DFT results

At the DFT-r2SCAN level, MoCSi (space group I4mm) (remark: without LO-TO splitting) shows a highest zone-center phonon frequency of 447 cm-1.